Simulation summary

At the PBEsol (partly with r²SCAN force constants) + T-matrix level, Si-site Pd (Pd_Si) in 3C-silicon carbide (space group No. 216) (in the q = +2 charge state) (remark: not checked against measurements; the defect's scattering is probably a little low; a weak resonance can come from the cell's size; from a small supercell, whose images affect the defect strongly) shows a resonant phonon-scattering frequency of 4.1 THz.

At the r²SCAN + T-matrix level, a Co substitutional (Co_C) in cubic C (carbon) (space group No. 227) (in the q = +1 charge state) (remark: not checked against measurements) shows a resonant phonon-scattering frequency of 8.0 THz.

According to HSE06 (partly with r²SCAN force constants) + T-matrix, the Fe interstitial (Feᵢ) in AlN (aluminum nitride) (neutral defect with 2 unpaired electrons) (remark: not checked against measurements; leaves out scattering by the defect's spin or reorientation) has a resonant phonon-scattering frequency of 4.0 THz.